First-principles data

Calculations on CaPdGaGe in R3m with r2SCAN yield a heat of formation of -0.62 eV/atom. With r2SCAN, we obtain for In2GaAlP3Bi in Cm a heat of formation of -0.29 eV/atom. Calculations on ordered InP₀.₈As₀.₂ in Imm2 with r2SCAN yield a heat of formation of -0.37 eV/atom. Calculations on HfTiLi in P4/nmm with HSE06 yield a heat of formation of 0.19 eV/atom. With SOGGA11, we obtain for ErPtSb in F4̄3m a heat of formation of -1.22 eV/atom. With PBEsol, we obtain for ordered MgGe₀.₅Si₀.₅ in Amm2 a heat of formation of -0.08 eV/atom. Calculations on Mg3Cd in Fm-3m with r2SCAN yield a heat of formation of -0.03 eV/atom. Measurements on Mg3Cd (DO19, P63/mmc) find a formation enthalpy of -22.6 kJ/mol. Calculations on RuTaO₄ in I4₁md with OFR2 (remark: doubtful: it includes the strain energy of another functional's geometry) yield a heat of formation of -2.10 eV/atom. Calculations on KY2NbO6 in C2/m with MACE-MPA-0 (machine-learned potential) yield a heat of formation of -3.14 eV/atom. Calculations on SrPdZn in P6̄m2 with AM05 yield a heat of formation of -0.45 eV/atom. With PET-OMat-S (machine-learned potential), we obtain for Gd3PdRh5In3 in Imm2 a heat of formation of -0.70 eV/atom. Calculations on CaTe3 in Aea2 with PBEsol yield a heat of formation of -0.67 eV/atom. Calculations on ordered Mg₀.₄Cd₀.₆S₀.₂Te₀.₈ in R3m with PET-OMAD-S (machine-learned potential) yield a heat of formation of -0.62 eV/atom. Calculations on MnFe₂Ni in R3̄m with BEEF-vdW yield a heat of formation of 0.13 eV/atom. With rSCAN, we obtain for ordered AlSeCl₀.₅Br₀.₅ in Cm (remark: doubtful: it includes the strain energy of another functional's geometry) a heat of formation of -1.29 eV/atom. Calculations on GdCoSi in P4/nmm with SOGGA yield a heat of formation of -0.83 eV/atom. With optB88-vdW, we obtain for TaWMo₂ in Cmmm (remark: doubtful: it includes the strain energy of another functional's geometry) a heat of formation of -0.07 eV/atom. With r2SCAN-L, we obtain for Ti₃Cu in Fm3̄m (remark: doubtful: the cells may be in different spin or electronic states, so their differences needn't come from the stated change) a heat of formation of 0.04 eV/atom. Calculations on ordered Zn₀.₇₅Cd₀.₂₅S in P4̄3m with PBEsol yield a heat of formation of -0.77 eV/atom. Calculations on NbSnSeTe₃ in P3m1 with optB88-vdW (remark: doubtful: it includes the strain energy of another functional's geometry) yield a heat of formation of -0.25 eV/atom. Calculations on MoTaNbC₃ in P4mm with r2SCAN yield a heat of formation of -0.44 eV/atom. With optB86b-vdW, we obtain for lithium hafnate in Cmmm a heat of formation of -3.02 eV/atom. Experiment gives Li2HfO3 (monoclinic, C2/c) a formation enthalpy of -1774 kJ/mol, or -3.0644 eV/atom (298 K). With HSE06, we obtain for ordered Hf₀.₅Ti₀.₅Sn in P4/mmm (remark: doubtful: it includes the strain energy of another functional's geometry) a heat of formation of -0.24 eV/atom. Calculations on lithium azide in R3̄m with RPA@r2SCAN yield a heat of formation of 0.01 eV/atom. Experimentally, LiN3 (C2/m) has a formation enthalpy of 10.8 kJ/mol, or 0.028 eV/atom (298 K). Calculations on Sr₉Te₂Se in C2/m with r2SCAN+SOC (remark: doubtful: it includes the strain energy of another functional's geometry) yield a heat of formation of -0.96 eV/atom. With r2SCAN+SOC, we obtain for SrCaAuAg in F4̄3m a heat of formation of -0.51 eV/atom. With r2SCAN, we obtain for TaAlF6 in Fm-3m a heat of formation of -2.92 eV/atom. Calculations on GaAlBiSb in Cc with r2SCAN+rVV10 yield a heat of formation of -0.10 eV/atom. Calculations on ordered Cd₀.₇₅Zn₀.₂₅Se in I4̄2m with HSE06 yield a heat of formation of -0.79 eV/atom. Calculations on TiTa₃Nb₂C₃ in P3m1 with HSE06 (remark: doubtful: it includes the strain energy of another functional's geometry) yield a heat of formation of -0.74 eV/atom. With AM05, we obtain for La2InN in P63/mmc (remark: doubtful: it includes the strain energy of another functional's geometry) a heat of formation of -0.82 eV/atom. Calculations on La6Zn4AlSi in I4/mmm with AM05 (remark: doubtful: it includes the strain energy of another functional's geometry) yield a heat of formation of -0.28 eV/atom.